Calculated properties

[PBEsol ΔSCF on HSE06 geometries] Si(111) with an overlayer of SiO2 (model 2), O atom (bonded to 2 Si at 1.61 to 1.66 Å with an angle of 140°; 3.8 Å from the defect's centre; at the interface) at a Si dangling bond (backed by three Si, a centre of the Pb family) (charge 0; spin moment 1 μB; 1.6 Å into the Si from the interface) in a stack (remark: atoms' shifts narrowly missed their lab check; one small model of the interface; the mean of any spin-split line): core-level O 1s binding-energy shift (relative to the mean line inside the amorphous SiO2 without the defect) = -1.02 eV
[r²SCAN] amorphous InGaZnO4 of low density (4.75 g/cm³), Ga atom (bonded to 4 O; 3.02 Å from the defect) at an O vacancy holding one H (charge +1; as H on metal; the missing O was bonded to 2 In and 1 Ga; nearest metals Ga at 1.7 Å, In at 2.2 Å, In at 2.3 Å, Ga at 3.0 Å and Zn at 3.1 Å) (remark: such values missed their lab check; a learned potential made the glass): quadrupole coupling C_Q of ⁷¹Ga = 15.7 MHz, field-gradient asymmetry η = 0.78
[r²SCAN] amorphous oxide of In and Zn in the atomic ratio 1:2, Zn atom (bonded to 4 O; 2.36 Å from the defect) at an O vacancy holding one H (charge -1; as H on metal; the missing O was bonded to 2 In and 2 Zn; nearest metals Zn at 1.9 Å, In at 2.1 Å, Zn at 2.4 Å, In at 2.5 Å and Zn at 2.9 Å) (remark: not checked against measurements; a learned potential made the glass; it may ionize in a larger cell; metals trap two of the electrons, and in HSE06 such forms are almost never as stable as charge +1; includes a lasting rearrangement of the glass; without the cell's charged background, about 0.2 eV higher per unit of positive charge; with the core hole its sign may differ): initial-state Zn 1s binding-energy shift (relative to its element's mean in the defect-free film) = -0.01 eV, initial-state Zn 1s binding-energy shift (relative to the same atom without the defect) = 0.20 eV
[rev-vdW-DF2] bare Ni(111), ordered monolayer of the thiol C11H25NS (R-SH → RS* + ½ H2, R = 11-aminoundecyl), 5.5 molecules per nm², 2 per cell (remark: not checked against measurements; uncertain by about 0.2 μB): change in the ferromagnetic slab's spin moment on coating = -0.3 μB per molecule
[harmonic transition-state theory on r²SCAN+rVV10//rev-vdW-DF2] reaction WH2Cp2* + O* → WH2(Cp)* + cyclo[CH(O)CHCHCHCH]* on W(110) (remark: the same calculation in rev-vdW-DF2 missed its lab check on barriers; the saddle is only one stage's, and another may be higher; a lower path, on which other bonds change too, may exist; DFT didn't follow the whole path): log10 of the backward rate constant in s⁻¹ (300 °C, per site at unit coverages) = 1.3
[PBE0-D3(BJ)/SMD//B3LYP-D4] oxidative attack of aqueous H2O2, together with NH3, on the Ge–Si bond of the SiGe model cluster GeH2(OH)-SiH3, 1 mol dm⁻³ preassociated etchant, 3 further water molecules treated explicitly, oxidation in more than one elementary step (remark: this method missed its lab check; ωB97M-V's barriers for Ge and SiGe are far above those from measured etch rates): Gibbs energy barrier at 25 °C (largest rise from the reactants or any minimum reached first) = 62.5 kJ/mol, log10 of the Eyring rate per bond in s⁻¹ (25 °C, 1 mol/L of preassociated etchant) = 1.8
[r²SCAN+rVV10] SiMe3Cl adsorbed on bare amorphous HfO2, adsorbed without dissociation, 0.84/nm² (remark: one small patch, and a learned potential made the glass; at best metastable, as a reacted form is lower in r2SCAN+rVV10): deformation energy of the surface = 0.15 eV, deformation energy of the adsorbate = 0.14 eV, interaction energy of the deformed adsorbate and surface = -1.37 eV, nonlocal dispersion term of the adsorption energy = -0.38 eV
[PBEsol ΔSCF on r²SCAN+rVV10 geometries] GaAs(110) (clean surface), surface Ga atom (bonded to 3 As, and to F of the adsorbate; 0.2 Å below the adsorbate-free surface's top heavy atom) beside reacted XeF2 (split into Xe (with no bond to the surface), F (on Ga) and F (on As)), adsorbate coverage of 0.74 per nm² (remark: its lab check passed, but had no case like this; its calibration, in a metal, may not carry over; other products may be lower): core-level Ga 2p3/2 binding energy (from the vacuum level of the adsorbate-free surface, calibrated to one measured line) = 1121.61 eV
[LAK on r²SCAN geometries] amorphous Ga-Zn oxide (Ga:Zn = 1:2), Ga atom (bonded to 4 O; 3.80 Å from the defect) (the higher in coupling of 2 such) at an O vacancy with one H 3.9 Å away (charge -1; as H on metal; the missing O was bonded to 4 Zn; the metals nearest to the vacant site are Zn at 1.6 Å, Zn at 1.8 Å, Zn at 1.9 Å, Zn at 2.1 Å and Zn at 2.9 Å) (remark: such values missed their lab check; a learned potential made the glass; it may ionize in a larger cell; metals trap two of the electrons, and in HSE06 such forms are almost never as stable as charge +1): quadrupole coupling C_Q of ⁷¹Ga = 13.6 MHz
[rev-vdW-DF2] Ta(CH3OH)(CH3O)3(NH2)_ad on N-term. ε-TaN(10-11) (remark: this method missed its lab check): formation energy (against Ta(s), CH4(g), H2O(g), NH3(g) and H2(g)) = -3.00 eV
[harmonic transition-state theory on RPBE//rev-vdW-DF2] reaction AlH3(N(CH3)3)* → AlH2(N(CH3)3)* + H* on Al/Ni-terminated NiAl(110) precovered with 1.2 iPr-dad per nm², 1.64 nm² cell, iPr-dad: 1,4-diisopropyl-1,4-diazabutadiene (remark: may be too fast, as any rise to the separated fragments isn't counted): log10 of the forward rate constant in s⁻¹ (200 °C) = 12.4, log10 of the forward rate constant in s⁻¹ (300 °C) = 12.6, log10 of the forward rate constant in s⁻¹ (400 °C) = 12.7, log10 of the reaction probability per collision from the gas (300 °C, if the layer doesn't block it) = -4.7
[ωB97M-V/C-PCM//B3LYP-D4] oxidation of the Ge-Ge bond of cluster-model germanium, GeH(GeH3)2-GeH3, by H2O2 with added F⁻ in water, extra explicit H2O: 3, etchant: 1 M and preassociated, oxidation: single-step (remark: this method missed its lab check): Gibbs energy of the reactant complex relative to the separated reactants (25 °C) = 38.0 kJ/mol, Gibbs energy of the transition state relative to the separated reactants (2 Ge-O bonds form, Ge-Ge breaks, O-O breaks and H transfer, 25 °C) = 158.8 kJ/mol, Gibbs energy of the product complex relative to the separated reactants (25 °C) = -295.7 kJ/mol
[r²SCAN] niobium phosphide (NbP) (#109), free-standing 0.67 nm thick (100) film, slab of 4 atomic layers, ordered N adlayer (2.6 atoms/nm²) on the top surface, 300 K, transport along [010] (remark: not checked against measurements; magnetic here, unlike the bulk, perhaps spuriously; functionals differ widely on its moments): ballistic conductance per width = 3.03 G₀/nm, ballistic conductance per cross-sectional area = 0.350 ×10¹⁵ S/m², ratio to the bulk's ballistic conductance per area = 5.81, ratio to the bulk's conductivity (at the same constant relaxation time) = 2.54, share of the ballistic conductance in the majority spin channel = 40 %, ratio to the clean film's ballistic conductance (along the same crystal direction) = 0.741
[harmonic transition-state theory on RPBE//rev-vdW-DF2] *Rh(CH2CHCH2)(CO)2 + *H → *Rh(CO)2 + *CH3CHCH2 on Rh(100) (remark: the saddle is only one stage's, and another may be higher; DFT didn't follow the whole path): log10 of the forward rate constant in s⁻¹ (200 °C, per site at unit coverages) = 6.2, log10 of the forward rate constant in s⁻¹ (300 °C, per site at unit coverages) = 7.5, log10 of the forward rate constant in s⁻¹ (400 °C, per site at unit coverages) = 8.4, log10 of the backward rate constant in s⁻¹ (300 °C, per site at unit coverages) = 5.3
[HSE06+rVV10 on r²SCAN+rVV10 geometries] one Zr atom on free-standing monolayer 1T-PtS2 with one S vacancy in the upper face, where it lands from above, in a periodic sheet of 47 atoms: highest filled level relative to the vacuum (on the atom's side) = -6.34 eV, lowest empty level relative to the vacuum (on the atom's side) = -3.95 eV
[r²SCAN on HSE06 geometries] Si2N2O (Cmc21), F on O's site next to N on O's site, charge +1, spin 1/2, about Cs symmetry, nucleus: N with 3 Si at 1.68 to 1.74 Å, 2.64 Å from the atom with the most spin, mean of 2 alike: quadrupole coupling eQVzz/h of ¹⁴N = -1.69 MHz, net spin on the atom (in its Voronoi cell) = 0.051 electrons
[rev-vdW-DF2//r²SCAN+rVV10] NH2/NH-terminated β-Si3N4(0001) (6.0 NH2 nm⁻², 6.0 NH nm⁻²), reaction N-H* + Cu(acac)2 → N-Cu(acac)* + Hacac (first ligand exchange), 1.50 nm² slab cell (remark: r2SCAN+rVV10 missed its lab check on barriers; a higher saddle may lie on the way; the saddle covers only a later part of the step): activation barrier (from the adsorbed state) = 0.85 eV, transition-state energy (relative to the separated reactants) = 0.00 eV, overall barrier (largest rise from any state to a later one, desorption included) = 1.36 eV
[HSE06 ΔSCF] monoclinic-phase (001) HfO2 on top of a-SiO2, O atom (bonded to 4 Hf at 2.10 to 2.24 Å; 3.1 Å from the defect's centre; 2.6 Å into the monoclinic HfO2 from the interface) at an O vacancy (charge +2; 0.8 Å into the monoclinic HfO2 from the interface) in a stack (remark: atoms' shifts narrowly missed their lab check; one small model of the interface): core-level O 1s binding-energy shift (relative to the same atom without the defect) = 0.89 eV
[optB88-vdW//rev-vdW-DF2] dissociation of adsorbed Co(CH2CHCH2)(CO)3 into adsorbed Co(CH2CHCH2)(CO)2 and CO on the Co/Si-terminated CoSi(100) surface bearing 2.6 N(CH3)2 per nm², simulation cell of 1.56 nm² in the surface plane (remark: the same calculation in rev-vdW-DF2 missed its lab check on clean surfaces' barriers): energy of the transition state relative to the gas-phase reactant = -1.50 eV
[HSE06 on r²SCAN geometries] amorphous In-Ga-Zn oxide (In:Ga:Zn = 5:1:3), O atom (bonded to 2 In, 1 Ga and 1 Zn; 3.11 Å from the defect) at an O vacancy (charge +2; the missing O was bonded to 2 In and 1 Ga; nearest metals In at 1.4 Å, In at 2.5 Å, Zn at 2.9 Å, Ga at 3.0 Å and Zn at 3.3 Å) (remark: such values missed their lab check; a learned potential made the glass; includes a lasting rearrangement of the glass; the sign means little, as η is near 1): quadrupole coupling C_Q of ¹⁷O = -3.78 MHz
[RPBE//r²SCAN+rVV10] clean (-111) facet of m-ZrO2, reaction Zr* + CH3SH(g) → Zr(SCH3)* + H* (on O) at a top Zr atom (originally bonded to 6 O), lateral cell area of 1.33 nm² (remark: not checked against measurements): reaction energy of the ligand's uptake = -0.67 eV
[scalar-relativistic Hartree-Fock] an isolated pair of neutral Hf and Tl atoms, lowest electronic state found, head-on collision, by centre-of-mass energy (remark: not checked against measurements): distance of closest approach (at 300 eV) = 1.020 Å, distance of closest approach (at 1000 eV) = 0.776 Å, distance of closest approach (at 3000 eV) = 0.587 Å
[GGA-PBEsol] aluminum arsenide (AlAs) (#216), stretched along [111] with all other stress components relaxed to a constant 4 GPa hydrostatic pressure, stress and strain in excess of their hydrostatic values: true tensile stress (at 1% tensile strain) = 1.34 GPa, true tensile stress (at 2.5% tensile strain) = 3.34 GPa, true tensile stress (at 5% tensile strain) = 6.61 GPa, true tensile stress (at 7.5% tensile strain) = 9.80 GPa, true tensile stress (at 10% tensile strain) = 12.7 GPa, true tensile stress (at 12.5% tensile strain) = 15.2 GPa
[r²SCAN] zinc-blende GaP (F-43m), interstitial Ga, net spin 1 μB at charge +2 and 0 μB at charge +1, in a metastable form at charge +1 (remark: such values missed their lab check): relaxation energy (charge +2, from the geometry of charge +1) = 0.10 eV, Huang Rhys factor (charge +2, from the geometry of charge +1) = 2.9, effective phonon energy (charge +2, along the +2/+1 configuration coordinate) = 32 meV, relaxation energy (charge +1, from the geometry of charge +2) = 0.10 eV, Huang Rhys factor (charge +1, from the geometry of charge +2) = 2.8, effective phonon energy (charge +1, along the +2/+1 configuration coordinate) = 32 meV